spinel magnesium gallium oxide by RPA@r2SCAN -> E_f -2.4 eV/atom
tetragonal K2NaIrCl6 (space group I4/m), S-on-Cl substitution (2-fold site), substitution level 1/18 by PBEsol+SOC -> total magnetic moment per cell 0.982 μ_B, maximum local spin moment 0.316 μ_B, maximum absolute local orbital moment 0.283 μ_B
tetragonal Ta10Ge5Si (space group I422) by PBEsol -> B_0 217 GPa
RuPt2NiAl4 (space group I4/mmm), neutral Ru-on-Al antisite, 32-atom cell by PBEsol -> DOS within ~0.4 eV of E_F 0.383 states/eV per atom